MACE-MPA-0 (machine-learned potential) run on intermetallic MnCoPdPt (Pmm2) (remark: not the ground state; without LO-TO splitting) finished: top zone-centre optical mode = 199 cm⁻¹
DFT (LDA) run on TaVSe5 (tantalum vanadium selenide) (I4mm) finished: DOS near E_F (about ±0.2 eV) = 0.667 states/eV per atom
DFT (PBEsol) run on Mg3S2Se (I-4m2) finished: V/N = 24 A^3/atom
DFT (PBEsol) run on WO3 (Pm-3m) finished: ΔH_f = -2.1 eV atom⁻¹ [measured: formation enthalpy -843 kJ/mol (ReO3 type)]
DFT (PBE) run on NaLaZr2O6 (sodium lanthanum zirconium oxide) (P4/mmm) finished: lowest zone-center optical phonon frequency (negative if imaginary) = -94.00 cm⁻¹
revPBE run on HfSiO4 (hafnium orthosilicate) (P-4m2) finished: calculated E_gap = 2.3 eV [measured: HfSiO4 (amorphous): band gap 6.0 eV]
DFT (r2SCAN) run on ordered Sn0.25Ge0.25Si0.5O2 (Cmm2), -3% biaxial strain in the (001) plane finished: harmonic average of the effective mass of holes over crystal directions = 1.320 m0, energy difference ΔE with respect to the unstrained lattice = 26.43 meV per atom, mean in-plane stress σ_∥ (positive = tensile) = -15.72 GPa
PET-OMat-S (machine-learned potential) run on ordered InP0.5As0.5 (P-4m2), +1.5% biaxial strain in the (001) plane finished: V/N = 28 A^3/atom